Computed values

orthorhombic Zr3ZnN(110) surface (Cmcm), 9.5 Å film by r²SCAN+rVV10 → calculated band gap 0.00 eV